Simulation summary

formula  symmetry  system  theory  remark  result
beta-platinum dioxide  -  (110) surface plane, 12.7 Å film  DFT-r2SCAN  -  work function φ 7.01 eV
yttrium iron platinum silicide (Y₂FePt₃Si₄)  C222  Ga_Si center (site 1 of 3), 1 in 12  DFT-r2SCAN  doubtful: the average over energy may be far from the value at the Fermi level itself, and can even change the other way  average DOS within approximately ±0.4 eV of the Fermi level 0.378 states/eV per atom
SrSc2O4  Cmcm  La substituting for Sr, 1 in 6  DFT-r2SCAN  -  energy of substitution -0.17 eV
copper gallium iron sulfide (Cu₂GaFeS₄)  C2  -  SCAN+rVV10  -  magnetic moment per atom 0.60 μB per atom